Compound, Space group, Method, Result
Sb4S3, Pnma, r²SCAN+D4, highest zone-centre vibrational wavenumber excluding the longitudinal-optical (LO) shift 345 cm^-1; fraction of the total IR intensity in the strongest line 22 %; IR intensity of the strongest mode 230 km/mol per formula unit; total IR intensity per unit volume 4.75 km/mol per Å³
AgGaTe2, I-42d, DFT-r2SCAN, highest zone-centre vibrational wavenumber excluding the longitudinal-optical (LO) shift 201 cm^-1; position of the strongest Raman peak between 120 and 400 cm⁻¹ 126 cm^-1; Raman scattering efficiency of the strongest peak in the 120–400 cm⁻¹ range 17584.2 10⁻⁹ per cm and steradian; integrated intensity of the strongest Raman peak between 120 and 400 cm⁻¹ relative to the whole spectrum 70 %; total Raman scattering efficiency in the 120–400 cm⁻¹ range (excluding LO modes) 22472.5 10⁻⁹ per cm and steradian